First-principles data

r2SCAN+rVV10 gives monoclinic yttrium cadmium bromide Y$_4$CdBr$_{12}$ (C2/m, No. 12) a density of 3.85 g cm⁻³, a decomposition energy ΔE$_d$ (compound minus competing phases) of 67 meV per atom and an E$_{coh}$ of 4.09 eV/atom. a learned potential, quasi-harmonic to first order, on a structure that the potential relaxed and DFT didn't predicts that tetragonal lanthanum technetium beryllium silicide LaTc$_2$BeSi$_2$ (P4/mmm, No. 123) has a direction-averaged linear CTE at 300 K (MLIP) of 7.4 ppm/K, a mean α$_L$ (ML potential, 300–1000 K) of 8.1 ppm/K, a Grüneisen parameter γ at 300 K (MLIP) of 1.43, a thermal pressure coefficient at 300 K from a machine-learning potential of 3.02 MPa/K, a MLIP-predicted coefficient of thermal expansion α$_a$ at 300 K of 5.6 ppm/K and a b-axis CTE at 300 K (ML potential) of 5.6 ppm/K. HSE06 predicts that Bi3O2SBr3 (P4mm) has a computed VBM–CBM gap of 1.27 eV. r2SCAN+D4 gives monoclinic tungsten selenide WSe$_4$ (Cm, No. 8) a density of 6.84 g cm⁻³ and a decomposition energy ΔE$_d$ (compound minus competing phases) of 51 meV per atom. an independent-particle absorption spectrum (r2SCAN, shifted to HSE06's gap) predicts that monoclinic potassium titanium oxide K$_2$Ti$_2$O$_5$ (C2/m, No. 12) has an absorption onset (α = 1 μm⁻¹) of 5.10 eV, an ion-clamped dielectric constant within the independent-particle approximation (IPA) of 3.34, an Abbe number of 32.5, a polarization anisotropy of the absorption onset of 0.59 eV, an absorption coefficient at 240 nm of 1.80 per μm and a computed absorption onset offset E$_{onset}$ − E$_g$ of 0.05 eV. r²SCAN gives cubic intermetallic Li$_{17}$Sr$_6$Rh$_6$ (Fm-3m, No. 225) a density of 3.60 g cm⁻³, a decomposition energy ΔE$_d$ (compound minus competing phases) of 47 meV per atom, an E$_{coh}$ of 2.49 eV/atom and a density of states at the Fermi level of 0.42 per eV per atom. r2SCAN+rVV10 predicts that tetragonal perovskite PbTiO$_3$ (remark: or more) has a largest principal value of the conduction-band effective mass tensor of 50 mₑ. r²SCAN gives trigonal lithium lanthanum antimonide Li$_3$LaSb$_2$ (P-3m1, No. 164) a cell volume per atom of 23.2 Å3/atom. r2SCAN, of the electrons alone, at long wavelengths predicts that orthorhombic bismuth copper sulfide BiCuS$_2$ (Cmc2$_1$, No. 36) has a refractive index of 3.440 and an optical birefringence of 0.254. HSE06 gives rock salt BaO a formation enthalpy of -2.56 eV/atom. Experiment gives it a formation enthalpy of -554 kJ/mol, or -2.87 eV/atom (298 K). a calculation of masses (PBEsol's bands fitted to HSE06's, with spin-orbit coupling) gives hexagonal tungsten sulfide WS$_2$ (P6$_3$/mmc, No. 194) an assured N$_v$*K* for holes (HSE06) of 1 and an assured hole density-of-states effective mass (HSE06) of 0.54 mₑ. GGA-PBEsol gives cubic intermetallic LuScPd$_2$ (Fm-3m, No. 225) a density of 9.72 g cm⁻³ and a density of states at the Fermi level of 0.60 per eV per atom.